Calculated properties

PBEsol predicts that the (010) surface plane of orthorhombic KSr2RuO5 in Immm (6.1 Å thick film) (remark: not the ground state) has a magnetic moment of 0.28 μB/atom. PBEsol gives a (100)-oriented slab of Ni2AuGa (~9 Å thick, indexed on the ordered crystal's axes, outermost Ni replaced by Co) a magnetic moment of 0.25 μB/atom. r2SCAN gives monoclinic NiCu2AgAl in Pm a magnetic moment of 0.08 μB/atom. BLYP predicts that tetragonal HfIrCoAl in I-4m2 has a magnetic moment of 0.25 μB/atom. mBEEF gives Fe4RhPt in P2/m a magnetic moment of 2.23 μB/atom. HISS predicts that the (100) surface of CoPtNi2 in I-4m2 (5.4 Å film) (remark: doubtful: the cells may be in different spin or electronic states, so their differences needn't come from the stated change) has a magnetic moment of 1.10 μB/atom. LDA gives the (100) surface plane of tetragonal LaCoPO in P4/nmm (9.7 Å thick film) a magnetic moment of 0.00 μB/atom. N12 gives the (100) surface plane of tetragonal Cs2IrCl4Br2 in I4/mmm (14.8 Å thick film) a magnetic moment of 0.11 μB/atom.